Calculations on the (10-10) surface of Mg5Cu (P-62m) (13.8 Å film) with TM (remark: doubtful: it includes the strain energy of another functional's geometry) yield a surface energy γ of 1.04 J/m².

With r²SCAN+SOC, we obtain for Si substituting for Ga in Sc2Ag3Ga2 (C2/m) (1 in 8) a DOS within ~0.4 eV of EF of 0.497 states/eV per atom.

With PBEsol+DMFT, we obtain for CaNi2Ga2 (Fmmm) a max. long-lived d moment (PM state) of 0.059 μ_B, a largest instantaneous d-electron local moment of 0.966 μ_B and an effective mass enhancement of 1.194.

With r2SCAN, we obtain for substitutional Ni on the Al site (Ni_Al) in D0c Pt3Al (25% Ni) (remark: doubtful) a net μ_spin per cell of 2.004 μ_B.

With PBEsol, we obtain for a neutral Ga-on-Sb antisite (Ga_Sb) (site 2 of 7) in GaAl6Sb7 (R3m) (42-atom cell, from the pure elements) (remark: doubtful) a defect formation energy of 1.84 eV.

With r2SCAN, we obtain for a neutral missing O atom (v_O) (next to 1 Co and 1 Te) in Ba2La2CoTe2O12 (R-3) (38-atom cell) a max. displacement of host atoms of 0.864 Å.

With r2SCAN, we obtain for Ti5VAg8 (Cmmm) (remark: not the ground state; doubtful) an average distance from V to its 14 nearest neighbors of 2.970 Å.

Calculations on ordered Mg3In0.75Ga0.25 (P4/mmm) with r²SCAN+SOC (remark: doubtful) yield a DOS within ~0.4 eV of EF of 0.350 states/eV per atom.

Calculations on the (100) Ca4BiTe2I surface (I4/mmm) (6.3 Å film) with r2SCAN yield a surface energy γ of 0.32 J/m².

With HSEsol+SOC, we obtain for substitutional I on the S site (I_S) in 1T-tantalum disulfide (25% I) a DOS within ~0.4 eV of EF of 0.424 states/eV per atom.

With r²SCAN+rVV10, we obtain for Fe7Co5Ni2 (P4/mmm) a ΔEf of -0.15 eV per atom.

With HSE06, we obtain for a neutral missing Pt atom (v_Pt) in PtAgF6 (P-31c) (48-atom cell, from the pure elements) (remark: doubtful: it includes the strain energy of another functional's geometry) a defect formation energy of 6.51 eV.